First-principles data

## Nb$_{2}$Si (No. 140)
r2SCAN with the RPA's correction results
average E$_{f}$ of a set of vacancies after RPA correction: 2.87 eV

## Ta$_{2}$CoSi$_{2}$ (No. 12)
DFT-LDA results
formation energy: -0.69 eV atom⁻¹

## HfMn$_{3}$ (No. 156)
r2SCAN meta-GGA results
total magnetic moment per atom: 0.00 μ_B/atom

## Fe$_{3}$Pd$_{8}$ (No. 65), (151) surface
r2SCAN meta-GGA results
surface formation energy: 1.81 J/m2

## Lu$_{8}$Y$_{7}$GaO$_{24}$ (No. 164)
r2SCAN meta-GGA results
total magnetic moment per atom: 0.00 μ_B/atom

## Bi2FeO6 (P321), (11-21) surface
r2SCAN+U+rVV10 results
surface formation energy: 0.92 J/m2

## ordered Hf$_{0.8}$Ti$_{0.2}$N (No. 12)
r2SCAN meta-GGA results
formation energy: -1.89 eV atom⁻¹

## Ho$_{5}$ZnIn$_{4}$ (No. 123)
r2SCAN meta-GGA results
G: 34 GPa
Young modulus: 86 GPa